- orthorhombic WRuIrCo (space group #47): r²SCAN+rVV10 ΔEf -0.09 eV/atom
- orthorhombic Cs2Pd3Se4 (space group #69): BEEF-vdW calculated E_gap 1.03 eV